At the DFT (r2SCAN) level, the magnesium nickel arsenide MgNi4As2 (P4_2/mnm, tetragonal) shows a shear modulus of 42 GPa and a Young's modulus (Y) of 116 GPa.